crystal  space group  case  method  result
YFe2Si2  #139  silicon-site antimony, 1 in 10  DFT (PBEsol)  unit-cell parameter a 3.947 Å; unit cell dimension c 9.553 Å; doped-site bond distance d_avg, averaged over the 5 nearest neighbours 2.461 Å; ΔV/V (per-atom volumes) 2.751 %
ordered Zr0.25Ti0.75N  #221  -  DFT (r2SCAN)  unit-cell parameter a 4.349 Å
Hf6TaC7  C2/m  B substituting for C (site 3 of 4), 14.3% B  DFT (PBE)  unit-cell parameter a 10.90 Å; b-axis lattice constant 3.271 Å; unit cell dimension c 9.864 Å; doped-site bond distance d_avg, averaged over the 6 nearest neighbours 2.366 Å; ΔV/V (per-atom volumes) 1.476 %
KAgGeF6  #216  -  DFT (PBE)  unit-cell parameter a 8.577 Å